DFT results

DFT (r2SCAN) predicts that Fe2VAl (space group Fm-3m) has a slope of wavenumber versus pressure for the highest mode at the Brillouin zone centre of 2.46 cm⁻¹ per GPa, a Gruneisen parameter of the highest-frequency Gamma-point phonon of 1.49, a pressure coefficient of the highest-frequency Raman mode of 2.14 cm⁻¹ per GPa, a lowest mode Grüneisen parameter among Γ-point phonons above 50 cm⁻¹ of 1.49, a bulk modulus K under hydrostatic loading of 239 GPa and a maximum zone-center phonon frequency without the nonanalytic correction of 394 cm-1.